Computed values

ZrHfPb2O6 [P4mm] by HSE06@PBE -> calculated minimum direct band gap 3.701 eV
LiBSe2 [P3m1], (0001) biaxial strain, ε = +3% by r²SCAN0 -> calculated minimum direct band gap 1.427 eV
arsenopyrite-type RuSbS, +0.75% axial strain in the [010] direction by DFT-PBEsol -> calculated minimum direct band gap 1.077 eV
hexagonal HgO, (0001) biaxial strain, ε = -1.5% by PBEsol+D3(BJ) -> calculated minimum direct band gap 1.253 eV
AlAsNP [P3m1] by RPBE -> calculated minimum direct band gap 0.931 eV
K3ZnH5 [I4/mcm] by DFT-PBEsol -> calculated minimum direct band gap 3.570 eV
Cs2Se5 [P212121] by HSE06@PBE -> calculated minimum direct band gap 1.933 eV
Zn3CaO4 [Amm2], (010) biaxial strain, ε = +1% by mBJ -> calculated minimum direct band gap 3.103 eV
KZn4As3 [P4/mmm] by DFT-r2SCAN -> calculated minimum direct band gap 0.391 eV
hexagonal GaN, (0001) biaxial strain, ε = +1.5% by vdW-DF2 -> calculated minimum direct band gap 1.051 eV; vs experiment: unstrained GaN (P63mc): band gap = 3.39 eV (bulk)
Al4As3Sb [Cm], (010) biaxial strain, ε = +1% by HSE06@PBE -> calculated minimum direct band gap 1.486 eV
Ti2PbSrO6 [I4mm], uniaxial [100] strain of +1.5%, laterally clamped by DFT-PBEsol -> calculated minimum direct band gap 2.070 eV